DFT results

## orthorhombic SrTiSi2O7 (Cmcm, orthorhombic), antimony-for-silicon substitution (Sb_Si), 1/8 substitution
PBEsol results
substitutional energy: 6.29 eV

## tetragonal Rb2NiBr5(100) surface (I4mm, tetragonal), t_film = 7.4 Å
HSE06 results
total magnetic moment per atom: 0.12 Bohr magnetons per atom

## tetragonal MgPt12Ga3 (P4/mmm, tetragonal), neutral platinum-on-gallium antisite (Pt_Ga) (site 2 of 2), 32-atom supercell
r2SCAN results
average outward displacement of the defect's nearest neighbors: 0.023 Å
largest displacement of a host atom: 0.042 Å

## GeBiSbTe4 (P2), neutral Sb-on-Ge antisite (6-fold site), 28-atom cell, from the pure elements
r2SCAN results
E_form: 0.10 eV